crystal & symmetry & system & method & remark & result \\
\hline
RhCo$_{3}$C & Pm$\bar{3}$m, #221 & on the lattice of RhCo3N & HSE06 & - & computed bandgap 0.0 eV \\
C$_{18}$H$_{8}$N$_{4}$O$_{2}$ & C2/m, #12 & - & SG4 & - & direction-averaged hole mass m$_{h}$ (harmonic mean) 1.903 m0 \\
CuIn2Bi & R3m & - & PBEsol & - & DOS near E$_{F}$ (about ±0.2 eV) 0.438 states/eV per atom; average electron speed at the Fermi level 9.190 10⁵ m/s \\
tungsten trisulfide (WS$_{3}$) & P$\bar{1}$, #2 & - & PET-OMat-S (machine-learned potential) & doubtful: it includes the strain energy of another functional's geometry & ΔE$_{f}$ -0.3 eV per atom \\
InGaAl8As4P6 & Pm & -0.75% biaxial strain in the (001) plane & GLLB-SC & doubtful & electron effective mass 0.34 m0 \\
BaGd$_{2}$Te$_{3}$ & C2/m, #12 & - & PET-OMat-S (machine-learned potential) & - & volume per atom 35 Å^3/atom \\
Zr$_{4}$CoRh$_{5}$Sn$_{4}$ & Pm, #6 & - & HSE06 & - & magnetic moment per atom 0.1 μB per atom \\
Cr$_{2}$Pd$_{3}$Pt$_{5}$ & Pm, #6 & spins ferromagnetic & PBEsol & - & magnetic moment per atom 0.4 μB per atom \\
Mg$_{3}$NbAu$_{4}$ & P4/mmm, #123 & - & HSE06 & - & K$_{0}$ 106 GPa \\
Au6Sn2Bi3Sb & Amm2 & +1.6% uniaxial strain along [001] & r²SCAN & - & volume per atom 25 Å^3/atom \\
Fe5Co4Pt & P4/mmm & - & PBEsol & doubtful & DOS near E$_{F}$ (about ±0.2 eV) 0.767 states/eV per atom \\
LaV$_{2}$O$_{6}$ & C2/m, #12 & - & PBEsol & - & volume per atom 15 Å^3/atom \\